Calculations on an unsupported 8-cation-layer HfO2 (100) slab cleaved from the tetragonal P42/nmc phase (indexed on a 3.6 × 3.6 × 5.2 Å cell, with 1 HF taken up on each face per 37 Å² cell) with r²SCAN+rVV10 (remark: the same calculation in HSE06 missed its lab check; it may have no barrier to the lower form; sensitive to the arrangement of H; only metastable; the k-mesh can miss a band edge) yield an ionisation potential from the bulk valence band maximum averaged over the two faces of 7.62 eV.